Computed values

Task: estimate the MACE-MPA-0 (machine-learned potential) result for rhombohedral SrZrPI in R3m, no. 160.
Answer: E_f -1.07 eV/atom

Task: estimate the PBEsol result for AuSnSb in F-43m.
Answer: E_f -0.07 eV/atom

Task: estimate the LDA result for monoclinic InAl3N2As2 in Cm, no. 8 (remark: doubtful: it includes the strain energy of another functional's geometry).
Answer: E_f -0.61 eV/atom

Q: What does rVV10 give for triclinic C6H12Cl2HgN4S3 in P-1, no. 2 (remark: doubtful: the cell isn't fully relaxed)?
A: The E_f is -0.22 eV/atom.